DFT results

Within HISS, W-on-Hf substitution near the interface between an amorphous HfO₂ overlayer and a WS₂ monolayer (a-HfO₂ side, 2.3 Å from interface 1, site with 6 O nearest neighbors) (remark: one site in one model; shallow levels aren't counted) is found to have a stable charge state across the band gap of monolayer WS₂ of 2 e.